LaAgSb (P-6m2, hexagonal) was studied in BEEF-vdW, where its bulk resistivity × MFP, basal plane equals 19.66 10⁻¹⁶ Ω m² and its ρλ along the c-axis equals 13.89 10⁻¹⁶ Ω m². Within SOGGA, CuGe₂Sb₂As (Cm, monoclinic) is found to have an atomic volume of 25.0 Å3/atom. Hf₂RhCu₃ (P4mm, tetragonal) was studied in MACE-MPA-0 (machine-learned potential), where its atomic volume equals 15.5 Å3/atom. Within SCAN, Hf₃ZrO (Pm-3m, cubic) is found to have an atomic volume of 18.0 Å3/atom. Within LDA, MnIrCoGe (F-43m, cubic) (under 9 GPa) is found to have an atomic volume of 12.1 Å3/atom. Within PET-OMAD-S (machine-learned potential), anti-CdCl2-type Y₂C (+1.6% biaxial strain parallel to (0001), zero out-of-plane strain) is found to have a lowest Γ-point phonon frequency excluding acoustic modes (imaginary reported as negative) of 126.3 cm⁻¹. Within PBEsol, Zr2InS (R3m) is found to have a resistivity ρ at 300 K of 36.6 μΩ cm. Sc₂Zr₂FeRuCo₂ (I4mm, tetragonal) was studied in r²SCAN, where its lowest Γ-point phonon frequency excluding acoustic modes (imaginary reported as negative) equals 122.6 cm⁻¹. Fe₃Co₄Ge₂ (P-3m1, trigonal) was studied in LDA (remark: doubtful: it includes the strain energy of another functional's geometry), where its formation enthalpy equals -0.15 eV/atom. Within HSE06+D3(BJ), AsF₄ (P1, triclinic) (under 1.5 GPa) is found to have a calculated bandgap of 6.62 eV. LiHg₂AlSe₄ (I-4, tetragonal) was studied in PBEsol, where its directional harmonic mean hole mass ⟨1/m_h*⟩⁻¹ equals 0.314 m₀, its isotropic shear modulus μ (Hill approximation) equals 15.65 GPa, its Hill-averaged Young's modulus equals 41.99 GPa, its C11 equals 56.83 GPa and its C12 equals 38.93 GPa. Within r2SCAN+D4, CdHgZn₅Se₇ (R3m, rhombohedral) is found to have a calculated minimum direct band gap of 0.800 eV. ScLiGaAl (Pmmm) was studied in r²SCAN, where its ρ equals 3.590 g cm⁻³, its average nearest-neighbor distance equals 2.877 Å, its a-axis lattice constant equals 3.991 Å, its b equals 4.145 Å, its c-axis lattice parameter equals 4.155 Å and its avg. NN distance at the Li site (12 neighbors) equals 2.897 Å. ordered In₀.₂Ga₀.₈As₀.₄Sb₀.₆ (R3m, rhombohedral) (uniaxial strain ε = +1.5% along [0001]) was studied in r²SCAN (remark: without LO-TO splitting), where its ω_max(Γ) equals 249 cm⁻¹. HfPdCuSn2 (I-4m2) was studied in PBEsol, where its DOS within ~0.2 eV of E_F equals 0.369 states/eV per atom. Within r²SCAN, BaMgGe (P4/nmm) is found to have a formation enthalpy of -0.64 eV/atom.